{"formula": "diffusion of Zr along the Cu(111)–Ru(0001) coincidence boundary", "case": "matched at 13:12 surface cells, rotated by 16.1°, Ru strained by -2.7% and -2.7%", "xc": "RPBE", "remark": "the same calculation in r2SCAN missed its lab check; an idealized interface", "energy of the substitutional Zr above the most stable state of Zr there [eV]": 0.00, "energy of the pair of substitutional Zr and a vacancy on Cu sites above the most stable state of Zr there [eV]": 0.51}